compound & case & functional & remark & result \\
\hline
4H-CSi & vacant C site complexed with F substituting for C, 4H polytype, charge +2, spin 1/2, on the quasi-cubic site of C and the quasi-cubic site of C, about C1 symmetry, nucleus: C with 4 Si at 1.87 to 2.04 Å, 3.4 Å from the atom with the most spin, mean of 2 alike & DD-PBE0 on HSE06 geometries & - & isotropic HFCC for ¹³C 35.4 MHz; ¹³C anisotropic hyperfine parameter b (A∥ = a + 2b) 4.18 MHz; spin density integrated over the atom's Voronoi cell 0.044 electrons \\
diamond (C) & interstitial C, charge +1, spin 1/2, about D2 symmetry, nucleus: C with 4 C at 1.49 to 1.55 Å, 2.23 Å from the atom with the most spin, mean of 4 alike & r2SCAN on HSE06 geometries & in a test radical the isotropic part was over 25% off the all-electron value & isotropic HFCC for ¹³C 29.1 MHz; ¹³C anisotropic hyperfine parameter b (A∥ = a + 2b) 4.16 MHz \\